r²SCAN + spin-orbit coupling gives electron carriers in rhombohedral Y₄AgBiS₈ [R3m] a 900 K Seebeck coefficient when doped to 1e+18 carriers per cubic centimeter of -694 uV/K, a 900 K Seebeck coefficient when doped to 1e+19 carriers per cubic centimeter of -496 uV/K, a 900 K Seebeck coefficient when doped to 1e+20 carriers per cubic centimeter of -303 uV/K and a 900 K Seebeck coefficient when doped to 1e+21 carriers per cubic centimeter of -136 uV/K.
r²SCAN + spin-orbit coupling predicts that holes in PbAlO(BO3) [Pnma] has a 900 K Seebeck coefficient when doped to 1e+18 carriers per cubic centimeter of 677 uV/K, a 900 K Seebeck coefficient when doped to 1e+19 carriers per cubic centimeter of 479 uV/K, a 900 K Seebeck coefficient when doped to 1e+20 carriers per cubic centimeter of 284 uV/K and a 900 K Seebeck coefficient when doped to 1e+21 carriers per cubic centimeter of 112 uV/K.